Calculated properties

tetragonal BiIn(100) slab [P4/nmm], 12.2 Å film by GGA-PBE (remark: doubtful: it includes the strain energy of another functional's geometry) -> surface energy γ 0.37 J/m^2
CoB [Pnma], (001) surface, 5.8 Å film by GGA-PBE (remark: doubtful: it includes the strain energy of another functional's geometry) -> surface energy γ 3.21 J/m^2
zinc-blende CuCl [F-43m], (110) surface, 7.5 Å film by LDA (remark: doubtful: it includes the strain energy of another functional's geometry) -> surface energy γ 0.19 J/m^2
delta-Al₃Ni₂(10-10) slab, 10.5 Å film by MEAM (force field) -> surface energy γ 1.66 J/m^2
rock-salt HfN(110) slab [Fm-3m], 14.5 Å film by GGA-PBE -> surface energy γ 2.62 J/m^2
cubic ZnAu₃(111) slab [Pm-3m], 9.3 Å film by GGA-PBEsol -> surface energy γ 0.90 J/m^2
alpha-CdSO4 [Pmn21], (100) surface, 6.6 Å film by PBE+D3 -> surface energy γ 0.62 J/m^2
B2 ScAg(110) slab, 9.6 Å film by GGA-PBEsol -> surface energy γ 1.27 J/m^2